First-principles data

With HSE, we obtain for orthorhombic Cu3Mo2Pt6W in Cmmm, orthorhombic (remark: doubtful: it includes the strain energy of another functional's geometry) an energy of mixing from WPt2Cu and MoPt2Cu in the P4/mmm structure of -2.197 meV/atom.